zinc blende Si0.5Ge0.5, Pd replacing Si (PdSi), an ordered alloy, charge +1, spin 1/2, about C3v symmetry, nucleus: Ge with 3 Si at 2.39 to 2.42 Å and 1 Pd at 2.45 Å, 4.06 Å from the atom with the most spin, mean of 3 alike by PBEsol on HSE06 geometries (remark: sensitive to the k-mesh) → spin density integrated over the atom's Voronoi cell 0.033 electrons
(2×1)-reconstructed Ge(100) with one H on every dimer atom after H→F exchange of 3.1 per nm², removal of one surface atom as GeF2(g), 1.28 nm² slab cell by HSE06//r²SCAN+rVV10 (remark: not checked against measurements; an upper bound) → removal energy at the easiest site found, with any ligands taken from the surface 3.61 eV
the reaction SiHCl3* → SiCl3* + H* on Si-terminated TaSi2(10-12) precovered with 7.9 Cl per nm², 1.53 nm² cell by harmonic transition-state theory on optB88-vdW//rev-vdW-DF2 (remark: the same calculation in rev-vdW-DF2 missed its lab check on clean surfaces' barriers; the surface itself rearranges; counts from the reactant's rearranged layer; the top may be too high, as its layer is in a higher form than the reactant's; may include a further rebuilding of the surface; may be too fast, as any rise to the separated fragments isn't counted) → log10 of the reactive sticking probability at 300 °C, assuming no blocking by the layer -13.2
SiO2(101) (α-cristobalite, 4.9 OCH3 nm⁻²), C atom (in C2H6N; bonded to 3 H and N; one of 2 alike) of reacted SiMe3(NMe2) (split into C3H9Si (on O) and C3H9N (with CH3 from the slab, with no bond to the surface)), adsorbate coverage of 0.61 per nm² by r²SCAN on r²SCAN+rVV10 geometries (remark: other products may be lower) → C Bader charge (ground state) 0.37 e, atoms-in-molecules (AIM) charge on C with the core vacancy present and its charge counted -0.78 e, core-hole-induced increase in the adsorbate's Bader electron count (overestimates CT) 0.17, full span of initial-state C 1s XPS shifts within the set of like atoms (highest − lowest) 0.16 eV
pristine Ir(111), surface Ir atom (bonded to 9 Ir, and to Cl of the adsorbate; 0.1 Å above the adsorbate-free surface's top heavy atom) beside intact adsorbed SiMe2Cl2, adsorbate coverage of 0.98 per nm² by RPBE ΔSCF on r²SCAN+rVV10 geometries (remark: its lab check passed, but had no case like this; at best metastable, as a reacted form is lower) → EB(Ir 4f7/2) (EF = 0, calibrated to one experimental line) 60.48 eV, Ir 4f7/2 CLS relative to the substrate component -0.33 eV
N substituting for O near the a-HfO2/a-InGaZn4O7 interface, 0.8 Å into the amorphous InGaZn4O7 from interface 2, at a site bonded to 1 Hf + 1 In + 2 Zn, Fermi level at the VBM of amorphous InGaZn4O7, against N2 molecules and O2 molecules by DFT-HSE06 (remark: one site in one model; includes a wider rearrangement of the stack; not converged with the cell's size; not checked against measurements) → ΔHf (q = +4) -4.45 eV, ΔHf (q = +3) -1.98 eV, ΔHf (q = +2) 0.10 eV
monoclinic ZrO2, Au replacing Zr (AuZr), μ_tot(q = -2) = 1 μB, μ_tot(q = -3) = 0 μB, q = -2 in a metastable atomic configuration by HISS (remark: it has rearranged away from the named sites; other motions may carry the capture; one vibration describes it poorly; such barriers missed their lab check, and real ones can be far lower) → ΔEb for e⁻ capture (Marcus), initial charge state -2 0.05 eV
hydroxylated hexagonal La2O3(0001) with 10.0 × 10¹⁴ OH per cm², band of the O-H stretch of OH bonded to two La (one mode per cell) at the reacting site after the step O-H* + HfCl4 → O-HfCl3* + HCl, 1.2 nm² per periodic cell by rev-vdW-DF2 (remark: one of several forms of this termination; the product may have lower forms) → average length of the stretching bonds 0.971 Å
SnO2(110) (rutile), hydroxylated, with 4.7 terminal OH/nm² and 4.7 bridging OH/nm², surface O atom (bonded to Sn, and to Sn of the adsorbate; accepting an H bond from O; level with the adsorbate-free surface's top heavy atom) beside the adsorbed product of the step (O)2Sn(NMe2)2* + H2O → (O)2Sn(NMe2)(OH)* + HNMe2 (earlier: Sn(NMe2)4 binds at O-H and loses NMe2 as HNMe2, then the grafted group loses NMe2 as HNMe2 to another O-H), adsorbate coverage of 0.78 per nm² by r²SCAN ΔSCF on r²SCAN+rVV10 geometries (remark: its lab check passed, but had no case like this; one NMe2 had taken a further hydrogen beforehand, which the equation doesn't show; the product may have lower forms) → O 1s binding energy (referenced to the vacuum level of the adsorbate-free surface, calibrated to one measured line) 535.31 eV, O 1s CLS relative to the substrate component -0.69 eV, O 1s XPS shift due to initial-state effects, measured from the substrate's own peak -0.83 eV, ΔBE_final(O 1s) vs. substrate peak 0.14 eV
initially clean α-Al2O3(1-102) slab in which 1.6 oxygen atoms per nm² have each been exchanged for 2 Cl, 1.22 nm² slab cell by RPBE//r²SCAN+rVV10 (remark: a rebuilt layer, which a real surface needn't reach) → vacuum level shift relative to the unmodified surface, referenced to the electrostatic potential deep in the slab 0.98 eV
interstitial H near the SiO2/4H-SiC interfaces on both polar faces, 3.1 Å into the amorphous SiO2 from interface 2, the C face, (000-1), of 4H-SiC against SiO2, bonded to 1 O at charge +1, bonded to 1 O at charge -1, Fermi level at the VBM of 4H-SiC, against H2 molecules by DFT-r2SCAN (remark: one site in one model; its rebonding leaves an atom further out short of a bond; not checked against measurements) → ΔHf (q = +1) -1.20 eV
a-InGaZnO (In:Ga:Zn = 2:1:3), In atom (neighbours O at 2.10, 2.14, 2.15 and 2.20 Å; H at 1.84 Å; nearest metal Zn at 3.00 Å; 1.84 Å from the defect) at interstitial H (charge -1; as H on metal; nearest metals In at 1.8 Å, Ga at 1.9 Å, Zn at 2.5 Å, Zn at 3.2 Å and In at 3.3 Å) by r²SCAN ΔSCF (remark: not checked against measurements; a learned potential made the glass; usually not the lowest form at this charge; includes a lasting rearrangement of the glass; without the cell's charged background, about 0.2 eV higher per unit of positive charge) → ΔBE(In 3d) relative to the In mean in the defect-free film 0.01 eV
ZnGaInO4 in P2/m, antisite Zn on the Ga sublattice adjacent to a vacancy on the O sublattice (ZnGa–VO), Ga and Zn ordered in rows, charge 0, spin 1/2, on the O site with 2 Ga and 2 Zn at a mean 1.99 Å, about Cs symmetry, nucleus: Zn with 4 O at 1.97 to 2.12 Å, part of the defect, 3.35 Å from the atom with the most spin by DD-PBE0 on HSE06 geometries (remark: this charge is never the stable one) → zinc-67 nuclear quadrupole coupling constant (NQCC) 37.3 MHz, spin density integrated over the atom's Voronoi cell 0.121 electrons
Pt in Fm-3m, V substituting for Pt at the unstable stacking fault for 1/6[11-2] slip on (111) by DFT-r2SCAN (remark: not checked against measurements; the reference site may not be converged) → segregation energy at the site closest to the fault plane (negative = bound) 0.039 eV, segregation energy at the lowest-energy site near the fault (negative = bound) -0.045 eV, Δγ per 1% of sites (dilute random solution estimate) -3.3 mJ/m²
diamond cubic Si in Fd-3m, Ir on Si's site, net spin 0 μB at charge +1 and 1 μB at charge 0 by DD-r²SCAN (remark: from an extrapolated curve; such barriers missed their lab check, and real ones can be far lower) → ΔEb for electron capture, q = +1 (classical, from potential energy curves along the configuration coordinate) 0.34 eV, hole capture barrier Eb (classical, CCD, initial charge state q = 0) 0.65 eV
Ti5Si3 in P63/mcm, structure type Mn5Si3, tensile axis ∥ [0001], other σij = 0 by DFT-r2SCAN (remark: run without spin, though a magnetic state lies lower at the highest stress; past the first instability in r2SCAN) → interatomic distance for the most elongated Ti–Ti neighbor pair under 10% tensile strain 2.811 Å, interatomic distance for the most elongated Ti–Ti neighbor pair under 12.5% tensile strain 2.875 Å, interatomic distance for the most elongated Ti–Ti neighbor pair under 15% tensile strain 2.939 Å, interatomic distance for the most elongated Ti–Ti neighbor pair under 17.5% tensile strain 3.002 Å, interatomic distance for the most elongated Ti–Ti neighbor pair under 20% tensile strain 3.066 Å, interatomic distance for the most elongated Ti–Ti neighbor pair under 22.5% tensile strain 3.130 Å
Al in Fm-3m, free-standing 2.35 nm diameter [100] nanowire, 109 atoms per repeat, 300 K, current along the wire by DFT-r2SCAN (remark: not checked against measurements) → conductivity relative to bulk at the same constant relaxation time 0.498
amorphous Ga-Zn oxide (Ga:Zn = 1:2), O atom (bonded to 1 Ga and 2 Zn; to 1 Ga and 3 Zn without the defect; 2.17 Å from the defect) at an O vacancy (charge +2; the missing O was bonded to 1 Ga and 3 Zn; nearest metals Ga at 2.1 Å, Zn at 2.4 Å, Zn at 2.4 Å, Zn at 2.6 Å and Zn at 3.3 Å) by LAK on r²SCAN geometries (remark: such values missed their lab check; a learned potential made the glass; includes a lasting rearrangement of the glass) → C_Q (e²qQ/h) of ¹⁷O 4.43 MHz
bare rutile-phase TiO2 (110) substrate, surface Ti atom (bonded to 4 O, and to 2 F of the adsorbate; 1.2 Å below the adsorbate-free surface's top heavy atom; Ti-O 1.82 to 2.00 Å, Ti-adsorbate F 1.87 to 2.13 Å) beside reacted MoF6 (split into F4MoO (with O from the slab, on O and Ti) and 2 × F (on Ti)), adsorbate coverage of 0.87 per nm² by PBEsol ΔSCF on r²SCAN+rVV10 geometries (remark: its lab check passed, but had no case like this; its calibration, in a metal, may not carry over; other products may be lower; less sure, as electrons probably drifted into a level that the hole pulls down; less sure for a transition metal in a compound) → Ti 2p3/2 binding energy (referenced to the vacuum level of the adsorbate-free surface, calibrated to one measured line) 463.76 eV
HfO2/GaN(0001), Ga atom (bonded to 4 N at 1.93 to 2.01 Å; 2.0 Å from the defect's centre; 1.5 Å into the GaN from the interface at the N face (000-1) of GaN) at an N dangling bond (backed by three Ga) (charge +1; 0.9 Å into the GaN from the interface at the N face (000-1) of GaN) in a stack by HSE06 ΔSCF (remark: atoms' shifts narrowly missed their lab check; one small model of the interface; the defect has rebonded away from its first site) → Ga 2p core-level shift relative to the mean binding energy inside defect-free GaN 0.10 eV
gas-phase adduct of In(CH3)F2 with HF preceding protonolysis to InF3 and CH4, multiplicity = 1 by ωB97M-V//ωB97X-D3(BJ) (remark: not checked against measurements) → H − H(separated reactants) at 298 K -60.9 kJ mol⁻¹
amorphous Ga-Zn-O with Ga:Zn = 2:1, Ga atom (with a share of the trapped electrons; neighbours O at 1.89, 1.91 and 1.92 Å; nearest metal Ga at 2.55 Å; 1.58 Å from the defect) at an O vacancy holding one H (charge -1; as H on metal; the missing O was bonded to 3 Ga; nearest metals Ga at 1.6 Å, Ga at 1.7 Å, Ga at 2.2 Å, Zn at 3.3 Å and Ga at 3.5 Å) by LAK ΔSCF on r²SCAN geometries (remark: not checked against measurements; a learned potential made the glass; metals trap two of the electrons; without the cell's charged background, about 0.2 eV higher per unit of positive charge) → ΔBE(Ga 2p) relative to the Ga mean in the defect-free film -0.44 eV
GaN in P63mc, Ca on Ga's site at the threading edge (a-type) dislocation, Burgers vector 1/3⟨11-20⟩, line along [0001], glide plane (1-100), core structure: 8 ring, one defect per 10.4 Å of line by DFT-r2SCAN (remark: this method missed its lab check in Si; the clean core has a lower form, which was corrected for; the core shifts or is rebuilt, so it depends on the defects' spacing) → Eb to the dislocation (q = -1, Eb > 0 attractive) 3.01 eV, Eb to the dislocation (q = 0, Eb > 0 attractive) 3.57 eV
diamond(111), with one H on each top C atom, after adsorbing 6.8 HF per nm², 0.88 nm² cell by r²SCAN+rVV10 (remark: a rebuilt layer, which a real surface needn't reach; from a provisional projection) → F-H ICOHP (avg.), added F attached to 1 H -8.93 eV, average F–H ICOBI of added F atoms coordinated to 1 H 0.61